Computed values

rev-vdW-DF2//r2SCAN+rVV10 gives the reaction O-HfI3* + H → O-HfI2* + HI (ligand's removal by a hydrogen atom; following O-H* + HfI4 → O-HfI3* + HI; the grafted Hf is bonded to one O and one OH of the surface) on α-cristobalite SiO2(101) with 4.9 single Si-OH groups per nm² (A = 1.63 nm² per surface cell) (remark: not checked against measurements) an adsorption energy before reaction (negative if bound) of -0.03 eV, a reaction energy from separated reactants to separated products of 0.37 eV, a reaction energy ΔE, separated reactants → adsorbed products (before desorption) of -0.38 eV and a desorption energy of the gaseous product of 0.76 eV.